r2SCAN+D3(BJ) run on orthorhombic S₃W in Pbcn, orthorhombic, under 1 GPa pressure finished: harmonic average of the effective mass of holes over crystal directions = 1.537 m0
r²SCAN run on Ba2LuBiAu2Te6 in C2/m finished: harmonic average of the effective mass of holes over crystal directions = 0.412 m0
N12-SX run on tetragonal CaCu₂GeSe₄ in I4̄, tetragonal finished: photon energy at which the absorption coefficient reaches 10 μm⁻¹ = 1.952 eV, power reflection coefficient at 589 nm = 33.54 %, refractive index n (λ = 589 nm) = 3.588, 589 nm extinction coefficient = 0.737, refractive index n (λ = 193 nm) = 2.246, 193 nm extinction coefficient = 1.316
HSE run on orthorhombic AsP₃Pd₂Sr in Imm2, orthorhombic finished: average volume per atom = 20.2 Å³ per atom